{"compound": "parallel bilayer of WGe2N4 midway between AbBcBbA BcCaCcB and AbBcBbA CaAbAaC stacking", "system": "registry given bottom first, anions in caps", "method": "HSE06-D3(BJ) on r2SCAN+rVV10 geometries", "remark": "not checked against measurements; sensitive to the layer spacing, which this method didn't relax", "ΔE w.r.t. AbBcBbA BcCaCcB stacking [meV per unit cell]": 21.56}
{"compound": "bilayer of WSiGeN4 (N-Ge-N-W-N-Si-N from the bottom) on WSi2N4 midway between AbBcBbA BcCaCcB and AbBcBbA CaAbAaC stacking", "system": "stacking written from the bottom layer up, anion sites capitalized, lattice mismatch fully accommodated by strain", "method": "LDA", "remark": "not checked against measurements", "ΔE w.r.t. AbBcBbA BcCaCcB stacking [meV per unit cell]": 13.77, "vertical distance between the nearest atomic planes of adjacent layers [Å]": 3.037, "change in electrostatic potential from the bottom vacuum to the top vacuum [mV]": 543.2}